Computed values

- rhombohedral PZT 50/50 (space group R3m, rhombohedral), Mo_Pb center, substitutional site 3a, coordination number 9 with O ligands, mean bond length at the site 2.77 Å: DD-RSH-CAM nearest-neighbour Mo–O distance, charge state +4 1.64 Å, Mo displacement from the ideal lattice site, charge state +4 1.09 Å, nearest-neighbour Mo–O distance, charge state +3 1.64 Å, Mo displacement from the ideal lattice site, charge state +3 0.98 Å, nearest-neighbour Mo–O distance, charge state +1 1.94 Å, Mo displacement from the ideal lattice site, charge state +1 0.73 Å